Calculations on In3Al3SbP2As3 in P31m with optB86b-vdW yield a mixing energy relative to InAlPAs and InAlSbAs in the P3m1 structure of -9.203 meV per atom.

With MACE-MPA-0 (machine-learned potential), we obtain for Sb3Al3P2As4 in Cm, monoclinic a bulk modulus of 54 GPa.

With DFT-LDA, we obtain for an antimony atom occupying a silicon lattice site (SbSi) in TiSi2O6 in C222, orthorhombic (25% Sb) a largest local spin magnetic moment μ_spin of 0.197 μ_B.

Calculations on the (010) NaNO2 surface in Imm2, orthorhombic (13.5 Å film) with MACE-MPA-0+D3(BJ) (machine-learned potential) yield a surface energy σ of 0.6 J m⁻².

Calculations on the (11-20) WC-type NbN surface (10.3 Å film) with DFT (PBEsol) yield an electronic density of states near the Fermi level (within about 0.2 eV) of 0.466 states/eV per atom.

With MACE-MPA-0 (machine-learned potential), we obtain for SnGe3O8 in C2, monoclinic a ΔH_f of -1.7 eV/atom.

With DFT (PBEsol), we obtain for PbSiGe2 in R3m an electronic density of states near the Fermi level (within about 0.4 eV) of 0.179 states/eV per atom.

Calculations on the neutral silicon vacancy (VSi) (next to 3 Mo, 5 Si and 2 W) in WMoSi4 in P2_1/m, monoclinic (24-atom cell) with r2SCAN meta-GGA yield an avg. 1NN radial relaxation around the defect (+ outward, − inward) of -0.015 Å and a greatest distance moved by any host atom of 0.097 Å.

With DFT (PBEsol), we obtain for Na2LiNi3O6 in P-1, triclinic an electronic density of states near the Fermi level (within about 0.4 eV) of 0.346 states/eV per atom, a spin polarization near E_F of 71.73 % and a largest local spin magnetic moment μ_spin of 0.735 μ_B.

With MACE-MPA-0+D3(BJ) (machine-learned potential), we obtain for a barium atom occupying a strontium lattice site (BaSr) in SrH4O3 in Pmc2_1, orthorhombic (1 in 4) an energy of substitution of 0.3 eV.

With r2SCAN meta-GGA, we obtain for the neutral iridium vacancy (VIr) in rutile IrO2 (24-atom cell) an avg. 1NN radial relaxation around the defect (+ outward, − inward) of 0.104 Å and a greatest distance moved by any host atom of 0.144 Å.

Calculations on Bi2Sb4Se3Te6 in C2/m with PET-OMat-S+D3(BJ) (machine-learned potential) yield a lowest optical phonon frequency at Γ (imaginary shown as negative) of 34.12 cm^-1.

Calculations on the (100) surface of InGa2Al2P5 in Imm2 (7.8 Å film) with DFT (PBEsol) yield an electron affinity χ of 4.3 eV.

Calculations on a film, in (010) orientation, of TaNb (about 14 Å thick ({110} on the underlying cubic axes), with Hf for the outermost Nb) with DFT (PBEsol) yield a mean NN distance of 2.798 Å, a thickness excluding van der Waals radii of 11.69 Å and a substituent–host nearest-neighbor distance in the film of 2.837 Å.

With PET-OMat-S (machine-learned potential), we obtain for a neutral cobalt antisite on the aluminum site (CoAl) (site 1 of 3) in Al3FeCo2Ni2 in I4mm, tetragonal (32-atom cell, from the pure elements) a defect formation energy of 1.5 eV.

With DFT (PBEsol), we obtain for Hf2MoWO10 in Cm, monoclinic a mass density of 6.994 g/cm3, a mean NN distance of 1.884 Å, a lattice parameter a of 7.791 Å, a b lattice parameter of 7.558 Å, a length of lattice vector c of 7.055 Å and a β (conventional cell) of 114.4 degrees.

With DFT (PBE), we obtain for the (010) Hf2TiN3 surface in Immm, orthorhombic (8.9 Å film) a mean NN distance of 2.144 Å, a film thickness t from the outermost nuclear positions of 6.834 Å and a closest atom–atom distance of 2.055 Å.

Calculations on the (010) surface of SrCaSn in Pnma (5.1 Å film) with DFT (PBE) yield a work function of 2.5 eV.

Calculations on FeSi-type MnSi with DFT (PBE) yield an electronic density of states near the Fermi level (within about 0.2 eV) of 0.611 states/eV per atom, a spin polarization near E_F of -53.76 % and a largest local spin magnetic moment μ_spin of 1.037 μ_B. In experiments on it, the ordered moment is 0.4 μB (B20, for Mn, approximate, helical ordered state).

Calculations on a sulfur atom occupying a boron lattice site (SB) in Ni2B in I4/mcm, tetragonal (25% S) with DFT (PBEsol) yield an electronic density of states near the Fermi level (within about 0.4 eV) of 0.489 states/eV per atom.

Calculations on the neutral nitrogen vacancy (VN) (site 5 of 5) in Sc3InAlN5 in R3m, rhombohedral (30-atom cell, from the pure elements) with DFT (PBE) yield a defect formation energy of 3.2 eV.

With DFT (PBEsol), we obtain for the (11-20) GaAl2P2As surface in P3m1, trigonal (7.8 Å film) an ionization energy of 5.5 eV.

With HSE06@PBE, we obtain for a sheet of YOI in P4/nmm (2 layers) a theoretical smallest direct gap of 4.858 eV.

Calculations on the (100) surface of Ca4P2O in I4/mmm (11.3 Å film) with PBE+D3(BJ) yield an ionization energy of 2.9 eV.